Q: What does LDA give for AgNiP (I4/mmm)?
A: The formation enthalpy is -0.12 eV per atom.